Computed values

Within RPBE-D3//r2SCAN+rVV10, InMe3 adsorbed on α-cristobalite SiO2(101) with 2.4 OSiMe3 and 2.4 OH per nm² (coverage 0.61 × 10¹⁴ cm⁻², molecular state) (remark: not checked against measurements; distant slab atoms move, so it may depend on the cell's size; one of several forms of this termination) is found to have an energy of adsorption, negative when adsorption is favorable of -0.41 eV.
Within optB88-vdW//rev-vdW-DF2, TiI₄(ads) on C54-TiSi₂(111) (Si-term., 17.6 Ti/nm² preadsorbed) (in-plane cell area 1.36 nm²) (remark: the same calculation in rev-vdW-DF2 missed its lab check on clean surfaces; an adsorbed state may be short-lived; it may split as it lands) is found to have an Ead (negative = bound) of -6.39 eV.